formula	symmetry	functional	result
Co8Al	I4/mmm	r2SCAN meta-GGA	Co 3d projected DOS at the Fermi level (states/eV per Co atom) 0.53; Al 3p projected DOS at the Fermi level (states/eV per Al atom) 0.23
P<sub>3</sub>Rh<sub>3</sub>Sr	C2/m, #12	r2SCAN meta-GGA	Sr 4d projected DOS at the Fermi level (states/eV per Sr atom) 0.32; Rh 4d projected DOS at the Fermi level (states/eV per Rh atom) 0.38; P 3p projected DOS at the Fermi level (states/eV per P atom) 0.28